Calculated properties

* orthorhombic V6Cr5Co (space group #71): DFT-r2SCAN states at the Fermi level per eV per atom of its element (V 3d) 0.62, states at the Fermi level per eV per atom of its element (Cr 3d) 0.42, states at the Fermi level per eV per atom of its element (Co 3d) 0.36
* tetragonal CuSnP2 (space group #122): DFT-r2SCAN states at the Fermi level per eV per atom of its element (Cu 3d) 0.46, states at the Fermi level per eV per atom of its element (Sn 5s) 0.023, states at the Fermi level per eV per atom of its element (Sn 5p) 0.15, states at the Fermi level per eV per atom of its element (P 3p) 0.69
* orthorhombic RhBi2 (space group #58): r2SCAN+rVV10 states at the Fermi level per eV per atom of its element (Rh 4d) 0.30, states at the Fermi level per eV per atom of its element (Bi 6s) 0.024, states at the Fermi level per eV per atom of its element (Bi 6p) 0.26
* tetragonal Ba2MgAu7 (space group #115): DFT-r2SCAN states at the Fermi level per eV per atom of its element (Ba 5d) 0.61, states at the Fermi level per eV per atom of its element (Au 5d) 0.084
* tetragonal La2YTe4 (space group #122): r2SCAN+rVV10 states at the Fermi level per eV per atom of its element (La 5d) 1.30, states at the Fermi level per eV per atom of its element (La 4f) 0.37, states at the Fermi level per eV per atom of its element (Y 4d) 1.41, states at the Fermi level per eV per atom of its element (Te 5s) 0.022, states at the Fermi level per eV per atom of its element (Te 5p) 0.10
* tetragonal LaEuH5 (space group #109): DFT-r2SCAN states at the Fermi level per eV per atom of its element (La 5d) 0.12, states at the Fermi level per eV per atom of its element (La 4f) 0.014, states at the Fermi level per eV per atom of its element (Eu 5d) 0.069, states at the Fermi level per eV per atom of its element (Eu 4f) 2.42, states at the Fermi level per eV per atom of its element (H 1s) 0.009
* tetragonal La2Rh3PdSi4 (space group #115): DFT-r2SCAN states at the Fermi level per eV per atom of its element (La 5d) 0.84, states at the Fermi level per eV per atom of its element (La 4f) 0.085, states at the Fermi level per eV per atom of its element (Rh 4d) 0.67, states at the Fermi level per eV per atom of its element (Pd 4d) 0.53, states at the Fermi level per eV per atom of its element (Si 3p) 0.51
* monoclinic PdBiSb (space group #11): r2SCAN+rVV10 states at the Fermi level per eV per atom of its element (Pd 4d) 0.24, states at the Fermi level per eV per atom of its element (Bi 6s) 0.033, states at the Fermi level per eV per atom of its element (Bi 6p) 0.41, states at the Fermi level per eV per atom of its element (Sb 5s) 0.081, states at the Fermi level per eV per atom of its element (Sb 5p) 0.49
* hexagonal FrHg3F9 (space group #191): DFT-r2SCAN states at the Fermi level per eV per atom of its element (Hg 5d) 0.47, states at the Fermi level per eV per atom of its element (F 2p) 0.28
* hexagonal NiZn3 (space group #194): DFT-r2SCAN states at the Fermi level per eV per atom of its element (Ni 3d) 0.56, states at the Fermi level per eV per atom of its element (Zn 3d) 0.009
* orthorhombic Ca5Pd4 (space group #62): DFT-r2SCAN states at the Fermi level per eV per atom of its element (Ca 3d) 0.30, states at the Fermi level per eV per atom of its element (Pd 4d) 0.075
* monoclinic Zn4CrSe5 (space group #8): DFT-r2SCAN states at the Fermi level per eV per atom of its element (Zn 3d) 0.005, states at the Fermi level per eV per atom of its element (Cr 3d) 1.61, states at the Fermi level per eV per atom of its element (Se 4p) 0.17
* rhombohedral BaSrPdZn (space group #160): r2SCAN+rVV10 states at the Fermi level per eV per atom of its element (Ba 5d) 0.64, states at the Fermi level per eV per atom of its element (Sr 4d) 0.55, states at the Fermi level per eV per atom of its element (Pd 4d) 0.10, states at the Fermi level per eV per atom of its element (Zn 3d) 0.005
* tetragonal Cu3Si (space group #139): DFT-r2SCAN states at the Fermi level per eV per atom of its element (Cu 3d) 0.11, states at the Fermi level per eV per atom of its element (Si 3p) 0.45
* orthorhombic CsCoAmS3 (space group #63): r2SCAN+rVV10 states at the Fermi level per eV per atom of its element (Co 3d) 0.52, states at the Fermi level per eV per atom of its element (Am 6d) 0.093, states at the Fermi level per eV per atom of its element (Am 5f) 1.30, states at the Fermi level per eV per atom of its element (S 3p) 0.12
* monoclinic AgBi2SbTe4 (space group #10): r2SCAN+rVV10 states at the Fermi level per eV per atom of its element (Ag 4d) 0.019, states at the Fermi level per eV per atom of its element (Bi 6s) 0.012, states at the Fermi level per eV per atom of its element (Bi 6p) 0.81, states at the Fermi level per eV per atom of its element (Sb 5s) 0.023, states at the Fermi level per eV per atom of its element (Sb 5p) 0.91, states at the Fermi level per eV per atom of its element (Te 5s) 0.055
* monoclinic Ca2Pd2Cu (space group #15): DFT-r2SCAN states at the Fermi level per eV per atom of its element (Ca 3d) 0.23, states at the Fermi level per eV per atom of its element (Pd 4d) 0.097, states at the Fermi level per eV per atom of its element (Cu 3d) 0.079
* orthorhombic La3Ga3Al2 (space group #63): DFT-r2SCAN states at the Fermi level per eV per atom of its element (La 5d) 0.58, states at the Fermi level per eV per atom of its element (La 4f) 0.063, states at the Fermi level per eV per atom of its element (Ga 4s) 0.025, states at the Fermi level per eV per atom of its element (Ga 4p) 0.26, states at the Fermi level per eV per atom of its element (Al 3p) 0.11
* tetragonal Ca2TiRh4As3 (space group #115): DFT-r2SCAN states at the Fermi level per eV per atom of its element (Ca 3d) 0.26, states at the Fermi level per eV per atom of its element (Ti 3d) 1.13, states at the Fermi level per eV per atom of its element (Rh 4d) 0.38, states at the Fermi level per eV per atom of its element (As 4s) 0.027, states at the Fermi level per eV per atom of its element (As 4p) 0.32
* trigonal LiPd2Sn2 (space group #164): DFT-r2SCAN states at the Fermi level per eV per atom of its element (Pd 4d) 0.17, states at the Fermi level per eV per atom of its element (Sn 5s) 0.050, states at the Fermi level per eV per atom of its element (Sn 5p) 0.35
* hexagonal ScHfAu2Ga2 (space group #187): DFT-r2SCAN states at the Fermi level per eV per atom of its element (Sc 3d) 1.01, states at the Fermi level per eV per atom of its element (Hf 5d) 0.89, states at the Fermi level per eV per atom of its element (Au 5d) 0.085, states at the Fermi level per eV per atom of its element (Ga 4s) 0.028, states at the Fermi level per eV per atom of its element (Ga 4p) 0.22
* hexagonal SrAgGa (space group #187): DFT-r2SCAN states at the Fermi level per eV per atom of its element (Sr 4d) 0.42, states at the Fermi level per eV per atom of its element (Ag 4d) 0.062, states at the Fermi level per eV per atom of its element (Ga 4s) 0.037, states at the Fermi level per eV per atom of its element (Ga 4p) 1.07
* tetragonal Sr2RhO4 (space group #142): DFT-r2SCAN states at the Fermi level per eV per atom of its element (Sr 4d) 0.040, states at the Fermi level per eV per atom of its element (Rh 4d) 1.47, states at the Fermi level per eV per atom of its element (O 2p) 0.24
* tetragonal V5CrFe2 (space group #139): DFT-r2SCAN states at the Fermi level per eV per atom of its element (V 3d) 0.49, states at the Fermi level per eV per atom of its element (Cr 3d) 0.32, states at the Fermi level per eV per atom of its element (Fe 3d) 0.22